First-principles data

When NaLiRaSnSe4 (space group I-4, tetragonal) is calculated with r²SCAN, the lowest optical phonon at the zone centre (negative if imaginary) is 56.08 cm⁻¹, the mean electronic relative permittivity is 4.969, the long-wavelength refractive index (mean over directions) is 2.229 and the birefringence (extraordinary less ordinary index) is -0.008.
We ran MACE-MPA-0 (machine-learned potential) on ordered Ta0.5Nb0.5Mo4 (space group Cmmm, orthorhombic) (+1% biaxial strain in the (001) plane) and found that its lowest optical phonon at the zone centre (negative if imaginary) is 105.2 cm⁻¹.
When Mo2GaC MAX phase (space group P63/mmc) is calculated with MACE-MPA-0 (machine-learned potential), the lowest optical phonon at the zone centre (negative if imaginary) is 56.90 cm⁻¹.
We ran r²SCAN on the Ba-Au-Ag compound BaAu3Ag2 (space group P6/mmm, hexagonal) and found that its lowest optical phonon at the zone centre (negative if imaginary) is 39.04 cm⁻¹.
When Lu2ScSn3O6 (space group C2/m) is calculated with PBEsol, the lowest optical phonon at the zone centre (negative if imaginary) is 49.25 cm⁻¹.
We ran MACE-MPA-0 (machine-learned potential) on the yttrium copper carbide YCuC2 (space group Amm2, orthorhombic) and found that its lowest optical phonon at the zone centre (negative if imaginary) is 126.8 cm⁻¹.
We ran PET-MAD-S 1.6 (machine-learned potential) on Fr2LiScBr2Cl4 (space group I4/mmm, tetragonal) and found that its lowest optical phonon at the zone centre (negative if imaginary) is 36.86 cm⁻¹.
We ran r²SCAN on Al3P2Sb (space group I-4m2, tetragonal) (+1% uniaxial strain along [001]) and found that its lowest optical phonon at the zone centre (negative if imaginary) is 91.11 cm⁻¹, its mean lattice thermal conductivity at 300 K is 34.55 W/(m K), its lattice thermal conductivity across the c axis at 300 K is 40.45 W/(m K) and its mean lattice thermal conductivity at 300 K with a single isotope of each element is 35.09 W/(m K).
When TiNbC2 (space group P-6m2) is calculated with MACE-MPA-0 (machine-learned potential), the lowest optical phonon at the zone centre (negative if imaginary) is 213.8 cm⁻¹.
When the niobium telluride NbTe (space group P63/mmc, hexagonal) is calculated with HSE06, the lowest optical phonon at the zone centre (negative if imaginary) is 118.2 cm⁻¹.
We ran PBEsol on the chromium titanium tungsten nitride CrTiWN3 (space group P3m1, trigonal) and found that its lowest optical phonon at the zone centre (negative if imaginary) is 150.4 cm⁻¹.
We ran PBEsol on the barium tantalum oxide Ba2Ta2O7 (space group Imma, orthorhombic) (+1.2% shear strain between [001] and [010]) and found that its lowest optical phonon at the zone centre (negative if imaginary) is -29.07 cm⁻¹, its mean electronic relative permittivity is 4.997 and its long-wavelength refractive index (mean over directions) is 2.236.
We ran r2SCAN+D3(BJ) on the titanium tin sulfide TiSnS4 (space group P3m1, trigonal) (-3% biaxial strain in the (0001) plane) and found that its lowest optical phonon at the zone centre (negative if imaginary) is 26.69 cm⁻¹.
We ran HSE06 on InGa3P2As2 (space group R3m, rhombohedral) and found that its lowest optical phonon at the zone centre (negative if imaginary) is 46.39 cm⁻¹.
When InAsS (space group P21/m, monoclinic) (+1.6% uniaxial strain along [100]) is calculated with PBEsol, the lowest optical phonon at the zone centre (negative if imaginary) is 20.86 cm⁻¹.
When Ti2Ag (space group I4/mmm) (-1% uniaxial strain along [100]) is calculated with HSE06, the lowest optical phonon at the zone centre (negative if imaginary) is 127.3 cm⁻¹.